Computed values

amorphous 2:1:1 indium-gallium-zinc oxide, In atom (bonded to 6 O at 2.06 to 2.42 Å), defect-free quenched configuration #4
functional: HSE06 on r2SCAN geometries
remark: such values missed their lab check, which had only other elements; a learned potential made the glass
¹¹⁵In C_Q: -292 MHz